DFT results

Task: estimate the rev-vdW-DF2 result for SiH3SiH2 on Si-terminated NbSi2(10-12) with a preadsorbed CH3 density of 7.8 × 10¹⁴ cm⁻² (simulation cell of 1.53 nm² in the surface plane) (remark: this method missed its lab check on clean surfaces; the surface itself rearranges; the layer rearranges into a higher form than its reference, and a lower one may exist; an adsorbed state may be short-lived; may include a further rebuilding of the surface; the clean surface was searched harder than the layer).
Answer: change in adsorption energy relative to the clean surface (positive = weaker binding) 1.00 eV

Task: estimate the DFT-HSE06 result for Si on Hf's site next to Sr on Hf's site in HfZrO4 [Pc] (polar orthorhombic phase, Hf and Zr in alternate (001) planes, charge -1, spin 1/2, about C1 symmetry, nucleus: O with 1 Si at 1.68 Å, 1 Zr at 2.25 Å and 1 Sr at 2.62 Å, 2.07 Å from the atom with the most spin) (remark: this charge is never the stable one).
Answer: smallest-magnitude principal value of the ¹⁷O hyperfine tensor -32.5 MHz, oxygen-17 hyperfine interaction tensor eigenvalue with the middle absolute value -32.6 MHz, oxygen-17 hyperfine interaction tensor eigenvalue farthest from zero -206 MHz and core contribution to the ¹⁷O Fermi contact term 48.7 MHz

Q: What does r2SCAN+rVV10 give for a top Al atom (originally bonded to 5 F) carrying 2 CH3COO (the surface has 2 F fewer) on α-AlF3(01-12) at the pentacoordinated surface site (lateral cell area of 1.92 nm²) (remark: a state may be metastable)?
A: The atomic charge of Al from Bader analysis is 2.65 e, the total Bader charge on the ligands is -1.68 e, the Al atom outward displacement is 0.22 Å, the shortest aluminum–surface bond length is 1.78 Å and the number of bonds still linking the Al atom to the surface is 4.

Q: What does DFT-HSE06 give for cerium incorporated on the beryllium sublattice in wurtzite BeO [P6_3mc] (remark: less sure for a partly filled d or f shell; the host's gap may be too narrow; not checked against measurements)?
A: The (2+/+) CTL above the VBM is 2.81 eV, the (2+/+) CTL below the CBM is 6.75 eV, the (+/0) CTL above the VBM is 7.47 eV, the (+/0) CTL below the CBM is 2.10 eV, the (0/−) CTL above the VBM is 8.22 eV and the (0/−) CTL below the CBM is 1.35 eV.

Q: What does PBEsol on HSE06 geometries give for S on C's site next to S on C's site in C [Fd-3m] (charge +1, spin 1/2, about C2h symmetry, nucleus: C with 3 C at 1.47 to 1.55 Å and 1 S at 1.67 Å, 1.67 Å from the atom with the most spin, mean of 2 alike)?
A: The ¹³C Fermi contact term a is -3.55 MHz, the axial component b of the carbon-13 hyperfine tensor (A∥ = a + 2b) is -0.85 MHz and the N↑ − N↓ in the atom's Voronoi cell is 0.006 electrons.

Q: What does DFT-r2SCAN give for an O atom (bonded to 3 In; to 4 In without the defect; 3.84 Å from the defect) at an O vacancy (charge +2; the missing O was bonded to 4 In; nearest metals In at 2.2 Å, In at 2.3 Å, In at 2.3 Å, In at 2.5 Å and In at 3.6 Å) in amorphous In-Ga-O with In:Ga = 2:1 (remark: not checked against measurements; a learned potential made the glass; without the cell's charged background, about 0.2 eV higher per unit of positive charge; with the core hole its sign may differ)?
A: The ΔEB(O 1s, initial state) with respect to the pristine-film O average is 0.06 eV and the change in the atom's initial-state O 1s binding energy on introducing the defect is -0.06 eV.

Q: What does PBE0-D3(BJ)/SMD//B3LYP-D4 give for the Si–N bond-breaking reaction in the etching of SiCN by aqueous HF2⁻ with NH4⁺, modeled by the Si(CH3)(NH2)2-NHSiH3 cluster (associative route in 1 M pre-associated etchant with 3 extra explicit solvent waters) (remark: this method missed its lab check)?
A: The ΔGPC relative to isolated reactants (T = 25 °C) is -42.4 kJ mol⁻¹.

Task: estimate the harmonic transition-state theory on RPBE//rev-vdW-DF2 result for the step HCOOH* → COOH* + H* on hfac-precovered Ir(211) (1.6 hfac/nm²) (1.82 nm² cell, hfac: hexafluoroacetylacetonate) (remark: the barrier may be too high, as the path starts above the reactants' lowest state; the path may rise further; only an estimate, as no saddle converged).
Answer: log10(kf/s⁻¹) at 200 °C 5.2, log10(kf/s⁻¹) at 300 °C 6.5, log10(kf/s⁻¹) at 400 °C 7.3 and log10 of the reverse reaction rate per site in s⁻¹ at unit coverages and 300 °C -0.9